Calculated properties

[HSE06+SOC] orthorhombic thallium tetrachloroaluminate (space group Pnma), n-type conduction: Seebeck coefficient at 600 K and a carrier concentration of 1e+18 cm⁻³ = -731 μV K⁻¹, Seebeck coefficient at 600 K and a carrier concentration of 1e+19 cm⁻³ = -532 μV K⁻¹, Seebeck coefficient at 600 K and a carrier concentration of 1e+20 cm⁻³ = -334 μV K⁻¹, Seebeck coefficient at 600 K and a carrier concentration of 1e+21 cm⁻³ = -130 μV K⁻¹
[DFT-r2SCAN] Nd2Cu2O5 (space group Pbam): 1D u_rms(Nd) at 298 K = 0.075 Å, 1D u_rms(Cu) at 298 K = 0.069 Å, 1D u_rms(O) at 298 K = 0.091 Å
[PBEsol+SOC] cubic Rh6SnSb (space group Fm-3m): total e–ph coupling constant = 0.41, partial λ of the lowest three phonon branches relative to λ_tot = 16 %, Tc = 0.38 K, superconducting Tc from anisotropic theory = 0.54 K, McMillan Tc = 0.44 K, Tc^AD = 0.44 K
[r2SCAN+SOC] orthorhombic SrTa2N4 (space group Cmcm) (remark: The undoped crystal's own electrons and holes change the coefficient by 10 μV/K or more up to 10¹⁸ per cm³ at 600 K and up to 10¹⁹ at 900 K, and the second set's often at heavier doping and lower temperature too. Those values, of which some even have their sign reversed, hang on the gap, and on giving electrons and holes the same relaxation time. r2SCAN usually makes a gap too narrow. HSE06 gives these bands a gap of 1.15 eV): Seebeck coefficient at zero doping and T = 300 K = -345 μV K⁻¹, Seebeck coefficient at zero doping and T = 600 K = -238 μV K⁻¹, Seebeck coefficient at zero doping and T = 900 K = -194 μV K⁻¹
[DFT-r2SCAN] trigonal AgPt2Se3 (space group P-3m1), absolute temperature 300 K: lattice contribution to the thermal conductivity along a within one grain of size 100 nm = 2.2 W m⁻¹ K⁻¹, intragrain lattice thermal conductivity along b for a grain size of 100 nm = 2.2 W m⁻¹ K⁻¹, single-grain lattice thermal conductivity κl (c axis, 100 nm grain) = 0.53 W m⁻¹ K⁻¹
[DFT-r2SCAN] orthorhombic NbPSe (space group Immm): a-axis resistivity at 300 K = 50 μΩ-cm, 300 K resistivity in the b direction = 44 μΩ-cm, ρ (I ∥ c) at 300 K = 89 μΩ-cm
[r2SCAN+U] Na2MnCl4 (space group Pbam): average vibrational frequency of the sodium atoms = 141 1/cm, average vibrational frequency of the manganese atoms = 145 1/cm, average vibrational frequency of the chlorine atoms = 154 1/cm
[DFT-r2SCAN] tetragonal ordered Hf0.75Ti0.25O2 (space group I-42m) (remark: signs depend on the cell's orientation): clamped-ion electro-optic coefficient r41 = 0.24 pm/V, clamped-ion electro-optic coefficient r63 = 0.21 pm/V
[HSE06+SOC] cubic cesium tellurium iodide (space group Fm-3m): intrinsic carrier concentration at 900 K = 1.1e+16 per cm³
[PBEsol+SOC] tetragonal SrNiSn3 (space group I4mm): phonon cutoff energy = 29 meV
[r2SCAN+rVV10] hexagonal CsNdS2 (space group P63/mmc), absolute temperature 600 K: lattice contribution to the thermal conductivity along a within one grain of size 100 nm = 1.6 W m⁻¹ K⁻¹, intragrain lattice thermal conductivity along b for a grain size of 100 nm = 1.6 W m⁻¹ K⁻¹, single-grain lattice thermal conductivity κl (c axis, 100 nm grain) = 0.82 W m⁻¹ K⁻¹
[r2SCAN+rVV10] α-vanadium pentoxide (space group Pmmn), absolute temperature 600 K: median speed of the phonons responsible for heat conduction along the easiest heat-flow direction = 3.1 km s⁻¹, median relaxation time of heat-carrying phonons along the highest-κ direction = 1.6 ps